Crystal, Symmetry, System, Theory, Remark, Result
SiC (carborundum), F-43m, "substitutional O on the C site at a perfect screw dislocation, Burgers vector 1/2⟨110⟩, line along ⟨110⟩, core structure: glide set, reconstructed with a double period, one defect per 12.3 Å of line", HSE06 on r²SCAN geometries, not checked against measurements, "equilibrium charge state q at the dislocation core for EF = E_VBM + Eg/2 2 e; stable q (bulk site, EF − EV = Eg/2) 2 e; (+2/+1) transition level above the bulk valence band maximum for the defect at the dislocation core 1.12 eV; (+1/0) transition level above the bulk valence band maximum for the defect at the dislocation core 1.58 eV; +2/+1 charge-state transition energy in the bulk crystal, away from the dislocation, referenced to the bulk valence band edge 1.88 eV; +1/0 charge-state transition energy in the bulk crystal, away from the dislocation, referenced to the bulk valence band edge 2.18 eV"
K interstitial in a-Ta3N5, -, EF = (E_VBM + E_CBM)/2, PBEsol on r²SCAN geometries, not checked against measurements; a learned potential made the glass, minimum-energy charge state q 1 e
La interstitial in a-Y2O3, -, EF = (E_VBM + E_CBM)/2, PBEsol on r²SCAN geometries, not checked against measurements; a learned potential made the glass, minimum-energy charge state q 3 e
an extra Ir atom in amorphous La2Hf2O7, -, Fermi level at mid-gap, DFT-r2SCAN, not checked against measurements; a learned potential made the glass, minimum-energy charge state q 1 e